First-principles data

## F/Ge2/CN under 1.5% compressive strain at an electron density of 1.9×10¹³ cm⁻²
Quantum ESPRESSO (PBE, charged gate) results
Stark shift of the gap: 10 meV
capacitance-equivalent thickness: 1.86 nm

## H|Si1Ge1|H at −1% strain with 6×10¹² electrons per cm²
Our DFT code (LDA, rigid bands) results
Stark shift of the gap: -56 meV
gate voltage: 1.42 V
capacitance-equivalent thickness: 1.75 nm

## CH3|Ge4|CH3 with 5.5×10¹² electrons per cm²
Quantum ESPRESSO (PBE, charged gate) results
Stark shift of the gap: -29 meV
gate voltage: 2.00 V